1. hydroxylated m-ZrO2(-111) slab carrying 4.5 bridging OH per nm², reaction SiMe2(NMe2)2 → SiMe2(NMe2)* + NMe2* (SiMe2(NMe2)2 = bis(dimethylamino)dimethylsilane), 1.33 nm² supercell: r2SCAN+rVV10 q_Bader of the reacting Zr atom at the transition state 2.68 e, q_Bader of the reacting O atom at the transition state -1.41 e, q_Bader of the reacting Si atom at the transition state 3.03 e, q_Bader of the reacting N atom at the transition state -1.27 e
2. Sc(CH3CH(CH2)CH3)I2 adsorbed on Al/Sc-terminated Al3Sc(111): optB88-vdW//rev-vdW-DF2 (remark: the same calculation in rev-vdW-DF2 missed its lab check) formation energy (reference phases: Sc(s), CH4(g), HI(g), H2(g)) -3.50 eV
3. monoclinic (P21/c) HfO2 with Cr on 6.25% of the cation sites and compensating vacancies on 1.56% of the O sites, stress-free, one quasi-random Hf30Cr2O63 cell: r2SCAN+rVV10 direction-averaged clamped-strain static permittivity 17.1, lowest principal low-frequency permittivity at constant strain, electronic plus ionic 14.4, intermediate principal value of the clamped static dielectric tensor 17.6, largest principal static dielectric constant at fixed strain 19.3
4. monoclinic HfO2(001) on amorphous SiO2, interstitial H (charge +1; 0.4 Å into the amorphous SiO2 from the interface; nearest its centre are H at 0.0 Å, O at 1.0 Å and O at 2.2 Å) in a stack: PBEsol on HSE06 geometries (remark: atoms' shifts narrowly missed their lab check; one small model of the interface) defect-induced initial-state Hf 4f binding-energy shift for one atom 2.7 Å from the defect center (higher-valued of 2 site types at that distance) 0.86 eV, defect-induced initial-state ΔEB(Si 2p) for one atom at a distance of 2.9 Å from the defect center 0.42 eV, initial-state O 1s core-electron binding energy shift (ΔCEBE) induced by the defect on one atom lying 2.9 Å from its centre, the lower in value of 2 classes at that radius 0.31 eV, defect-induced initial-state O 1s binding-energy shift for one atom 2.9 Å from the defect center (higher-valued of 2 site types at that distance) 0.48 eV, defect-induced initial-state ΔEB(O 1s) for one atom at a distance of 3.0 Å from the defect center 0.32 eV, defect-induced initial-state ΔEB(O 1s) for one atom at a distance of 3.1 Å from the defect center 0.43 eV
5. the reaction CoF* → Co* + F* on Co/Si-terminated CoSi(100): harmonic transition-state theory on RPBE//rev-vdW-DF2 (remark: the saddle has no imaginary mode on a rigid slab) log10 kf(200 °C) in s⁻¹ 8.4, log10 kf(300 °C) in s⁻¹ 9.2, log10 kf(400 °C) in s⁻¹ 9.8, lg(k_rev/s⁻¹) at 300 °C, site-normalised, unit coverages 8.4
6. Pca2_1 ZrO2 (100) slab in vacuum (6 cation layers), polar axis c, 1×2 cell, bare, doped with 1 Si for Zr per 51 Å² cell, dopants in the second cation layer: r2SCAN on r2SCAN+rVV10 geometries (remark: the same calculation in r2SCAN+rVV10 missed its lab check; includes the doped film's leaving its phase; includes the doped film's leaving its phase with the dopants in the middle) energy change on moving Si from the middle of the film to this site (negative if favorable) 0.011 eV per Si
7. monoclinic HfO2(010) sandwiched between TiN(001) electrodes, N atom (bonded to 5 Ti at 2.09 to 2.15 Å and 1 La at 2.84 Å; bonded to the added La; in the electrode's outer plane) at La on Hf's site (2.8 Å into the monoclinic HfO2(010) from the electrode's outer plane) in a stack: r2SCAN ΔSCF (remark: atoms' shifts narrowly missed their lab check; one small model of the interface; the stack has a lower, rebuilt form) N 1s chemical shift relative to the same atom in the absence of the defect -0.02 eV
8. gas-phase reaction InHI2 → InI2 + H: a collision-limit estimate on ωB97M(2)//PBE0-D3(BJ) (remark: not checked against measurements) log10(k∞,max/s⁻¹) at 200 °C -13.1, log10(k∞,max/s⁻¹) at 300 °C -7.9, log10(k∞,max/s⁻¹) at 400 °C -4.3